DFT results

## low-cristobalite SiO₂ (101) facet terminated by single silanols at 4.9/nm², surface O atom (bonded to Si, and to Mg of the adsorbate; 0.3 Å below the adsorbate-free surface's top heavy atom) beside the adsorbed product of the step O-Mg(C5H5)* + H2O → O-Mg(OH)* + CpH (earlier: MgCp2 binds at O-H and loses Cp as CpH), coverage = 0.61/nm2
PBEsol ΔSCF on r²SCAN+rVV10 geometries results
remark: its lab check passed, but had no case like this; the product may have lower forms
O 1s XPS binding energy referred to the vacuum level of the surface before adsorption and calibrated to a single measured peak: 536.01 eV
binding energy offset of the oxygen 1s photoemission peak from the substrate's own peak: -1.93 eV